First-principles data

Q: What does rev-vdW-DF2 give for AlMe3 adsorbed on bare TiN(111), ending in Ti (coverage 1.08 × 10¹⁴ cm⁻², molecular state) (remark: the same calculation in r2SCAN+rVV10 missed its lab check; may include a change of the slab's magnetic state; counts from the monomer, though the vapour can be largely dimers; at best metastable, as a reacted form is lower in r2SCAN+rVV10)?
A: The adsorption energy (negative if bound) is -2.98 eV.

Task: estimate the r2SCAN+rVV10 result for H adatom on a bare RuAl(110) slab (1.00/nm² coverage) (remark: this method missed its lab check).
Answer: adsorption energy (negative if bound) -3.13 eV and adsorption energy (against half a free H2 molecule) -0.79 eV

Task: estimate the ωB97M-V//r2SCAN+rVV10 result for atomic N adsorbed on α-quartz SiO2(0001) with 9.7 geminal silanols per nm² (0.70/nm² coverage) (remark: the same calculation in r2SCAN+rVV10 missed its lab check; at best metastable, as a reacted form is lower in r2SCAN+rVV10).
Answer: adsorption energy (negative if bound) -0.10 eV and adsorption energy (against half a free N2 molecule) 4.91 eV

Task: estimate the RPA@PBEsol//r2SCAN+rVV10 result for EtOH adsorbed on a free monolayer of MoS2 (coverage 0.72 × 10¹⁴ cm⁻², molecular state) (remark: not checked against measurements).
Answer: adsorption energy (negative if bound) -0.20 eV

Q: What does rev-vdW-DF2 give for CH2F2 adsorbed on bare Rh(111) (coverage 1.01 per nm², intact) (remark: the same calculation in r2SCAN+rVV10 missed its lab check)?
A: The adsorption energy (negative if bound) is -0.22 eV.

Q: What does HSE06-D3//r2SCAN+rVV10 give for HNMe2 adsorbed on Si(100)-(2×1), with one OH and one H on each dimer, and every OH on the same side of the row (coverage 0.85 × 10¹⁴ cm⁻², molecular state) (remark: not checked against measurements)?
A: The adsorption energy (negative if bound) is -0.84 eV.

Task: estimate the ωB97M-V//r2SCAN+rVV10 result for HCl on Si0.5Ge0.5(100)-(2×1):Cl, one Cl on every dimer atom (coverage 0.82 × 10¹⁴ cm⁻², molecular state) (remark: not checked against measurements; one random arrangement of the alloy).
Answer: adsorption energy (negative if bound) -0.16 eV

Task: estimate the HSE06-D3//r2SCAN+rVV10 result for NH3 adsorbed on fluorinated bixbyite In2O3(111) with 3.4 bridging F per nm² (coverage 0.56 × 10¹⁴ cm⁻², molecular state) (remark: not checked against measurements).
Answer: adsorption energy (negative if bound) -1.32 eV

Q: What does RPBE//rev-vdW-DF2 give for the HCN adsorbate on Ir(111) (remark: the same calculation in rev-vdW-DF2 missed its lab check)?
A: The adsorption energy (negative if bound) is -0.67 eV and the formation energy (against CH4(g), NH3(g) and H2(g)) is 2.53 eV.

Q: What does rev-vdW-DF2 give for AlHCl2 adsorbed on Ni(111) (remark: this method missed its lab check; some starts fell apart, so it may be short-lived)?
A: The adsorption energy (negative if bound) is -1.73 eV and the formation energy (against Al(s), HCl(g) and H2(g)) is -3.40 eV.

Task: estimate the RPA+rSE@PBEsol//r2SCAN+rVV10 result for SiCl4 on hydroxylated β-Ga2O3(010) carrying 5.8 on-top and 5.8 bridging OH groups per square nanometre (coverage 0.73 × 10¹⁴ cm⁻², molecular state) (remark: not checked against measurements; at best metastable, as a reacted form is lower in r2SCAN+rVV10; a bond of the surface opens).
Answer: adsorption energy (negative if bound) -1.09 eV

Q: What does r2SCAN+rVV10 give for imidazole adsorbed on diamond(100)-(2×1), with one H on each dimer atom (coverage 0.99 × 10¹⁴ cm⁻², molecular state) (remark: not checked against measurements)?
A: The adsorption energy (negative if bound) is -0.38 eV.

Task: estimate the rev-vdW-DF2 result for Al(CH3)BrCl surface species on an Al3Ti(110) slab with aluminum termination (remark: this method missed its lab check).
Answer: adsorption energy (negative if bound) -1.82 eV and formation energy (against Al(s), HBr(g), CH4(g), HCl(g) and H2(g)) -3.34 eV

Task: estimate the rev-vdW-DF2 result for HfCp(NMe2)3 adsorbed on bare Ti(0001) (coverage 0.84 × 10¹⁴ cm⁻², molecular state) (remark: the same calculation in r2SCAN+rVV10 missed its lab check; the program warned about an electronic state; at best metastable, as a reacted form is lower in r2SCAN+rVV10).
Answer: adsorption energy (negative if bound) -3.33 eV

Q: What does r2SCAN+rVV10 give for hexafluorobutadiene adsorbed on fluorinated monoclinic HfO2(001), with 7.6 bridging F per nm² (coverage 0.95 per nm², intact) (remark: not checked against measurements; one of several forms of this termination; the surface is metastable, as it has a lower form; at best metastable, as a reacted form is lower in r2SCAN+rVV10)?
A: The adsorption energy (negative if bound) is -0.89 eV.

Q: What does RPBE-D3//r2SCAN+rVV10 give for SiH3(NiPr2) adsorbed on bare anatase TiO2(101) (coverage 0.86 per nm², intact) (remark: not checked against measurements)?
A: The adsorption energy (negative if bound) is -0.88 eV.

Task: estimate the rev-vdW-DF2 result for Ru(C6H6)(chd) adsorbed on Ru(10-15) precovered with 11.8 H per nm² (1.69 nm² cell, chd: 1,3-cyclohexadiene) (remark: this method missed its lab check on clean surfaces).
Answer: adsorption energy (negative if bound) -2.64 eV

Q: What does r2SCAN+rVV10 give for Ru(EtCp)2 adsorbed on W(110), with half a layer of O in threefold hollows (2×1) (coverage 0.88 per nm², intact) (remark: not checked against measurements)?
A: The adsorption energy (negative if bound) is -1.05 eV.

Task: estimate the RPBE-D3//r2SCAN+rVV10 result for CoCp(CO)2 adsorbed on amorphous Al2O3 with 7.2 F per nm² (coverage 0.90 per nm², intact) (remark: not checked against measurements; one small patch, and a learned potential made the glass; the surface is metastable, as it has a lower form; a bond of the surface opens).
Answer: adsorption energy (negative if bound) -1.15 eV

Task: estimate the RPBE-D3//r2SCAN+rVV10 result for Ti(NMe2)4 adsorbed on fluorinated monoclinic ZrO2(-111), with 18.0 F per nm² (coverage 0.75 × 10¹⁴ cm⁻², molecular state) (remark: not checked against measurements; the surface is metastable, as it has a lower form; a bond of the surface opens).
Answer: adsorption energy (negative if bound) -0.77 eV

Q: What does optB88-vdW//rev-vdW-DF2 give for cyclo[C(CH2CH3)(SiCl3)CHCHCHCH] adsorbed on Ni/Si-terminated NiSi(010) (axes b < a < c) (remark: the same calculation in rev-vdW-DF2 missed its lab check)?
A: The adsorption energy (negative if bound) is -2.11 eV and the formation energy (against CH4(g), SiH4(g), HCl(g) and H2(g)) is 2.40 eV.

Q: What does RPBE//rev-vdW-DF2 give for Al(hfac)Cl2 adsorbed on Al-terminated θ-CuAl2(001) (hfac: hexafluoroacetylacetonate) (remark: the same calculation in rev-vdW-DF2 missed its lab check)?
A: The adsorption energy (negative if bound) is -0.77 eV and the formation energy (against Al(s), HCl(g), H2O(g), CH4(g), HF(g) and H2(g)) is 6.93 eV.

Q: What does RPBE//rev-vdW-DF2 give for C2H6 adsorbed on Si-terminated ZrSi2(021) (axes c < a < b) (remark: the same calculation in rev-vdW-DF2 missed its lab check)?
A: The adsorption energy (negative if bound) is 0.12 eV and the formation energy (against CH4(g) and H2(g)) is 0.94 eV.

Task: estimate the RPBE//rev-vdW-DF2 result for WO2Cl2 surface species on an WSi2(112) slab (tetragonal, Si-terminated) (remark: the same calculation in rev-vdW-DF2 missed its lab check).
Answer: adsorption energy (negative if bound) -1.45 eV and formation energy (against W(s), HCl(g), H2O(g) and H2(g)) -2.44 eV